First-principles data

| Compound | Case | Method | Remark | Result |
|---|---|---|---|---|
| reaction Ti(N(CH3)2)(NH2)* → Ti(HN(CH3)2)(NH)* on N/Ti-terminated TiN(100) | - | optB88-vdW//rev-vdW-DF2 | this method puts whole depositions too far uphill | reaction energy (each species adsorbed separately) 1.23 eV |
| gaseous Rh(OH)⁺ | quartet, cation of: hydroxorhodium | ωB97X-D3(BJ) | a ground state's spin is unsure | Rh-O distance 1.866 Å |
| gas-phase ligand exchange Ru(Me-amd)2(CO)2 + SiH2Cl2 → Ru(Me-amd)Cl(CO)2 + SiH2ClN(C(CH3)(NCH3))(CH3) | Me-amd: N,N'-dimethylacetamidinate | transition-state theory with Eckart tunneling on PBE0-D3(BJ)//ωB97X-D3(BJ) | not checked against measurements; overstated, as the saddle lies below the reactants | log10 of the rate constant in cm³ molecule⁻¹ s⁻¹ (100 °C, high-pressure limit) -19.1; log10 of the rate constant in cm³ molecule⁻¹ s⁻¹ (200 °C, high-pressure limit) -18.6; log10 of the rate constant in cm³ molecule⁻¹ s⁻¹ (300 °C, high-pressure limit) -18.1; log10 of the rate constant in cm³ molecule⁻¹ s⁻¹ (400 °C, high-pressure limit) -17.8 |
| amorphous Al2O3 with 7.2 OH per nm² | MoOF4 adsorbed on a full inhibitor layer of acetylacetone (enol) (bound by Hacac + OH* → C5H7O2* + H2O; 3.6 per nm²), less one molecule per cell,, 1.11 nm² cell, gas at 10 Pa | transition-state theory on rev-vdW-DF2//r²SCAN+rVV10 | not checked against measurements; one patch of a glass that a learned potential made; the slab has a lower form; with estimated vibrations | log10 of the equilibrium fractional coverage by the intact molecule, ignoring reactions (400 °C) -7.1 |
| Ta/Rh(100) interface with fcc Rh and a thin melt-quenched Ta layer | 26 atoms/nm² layer, averaged over 2 samples, 116 Å² surface cell | PBEsol + Boltzmann transport | the same calculation in r2SCAN missed its lab check; a learned potential made the layer; so thin a layer can crystallize, which makes the result depend on the cell | diffuseness 1 - p of electron scattering (share of drift momentum lost, 0 if specular) 0.734; added resistivity times thickness per surface of a thick film 4.92 μΩ cm nm |
| dissociative electron attachment to gas-phase AuCl(C2H4) producing AuCl⁻ and C2H4 | - | PBE0-D3(BJ)//ωB97X-D3(BJ) | not checked against measurements | thermochemical threshold energy at 0 K 0.06 eV |
| gas-phase dissociation HfCl4(SMe2)⁻ → HfCl4⁻ + Me2S | - | ωB97M-V//ωB97X-D3(BJ) | not checked against measurements | dissociation energy at 0 K 0.48 eV |
| Al(C2H5)(acac) adsorbed on Al-terminated RuAl(100) | acac: acetylacetonate | RPBE//rev-vdW-DF2 | the same calculation in rev-vdW-DF2 missed its lab check | formation energy (against Al(s), CH4(g), H2O(g) and H2(g)) 5.47 eV |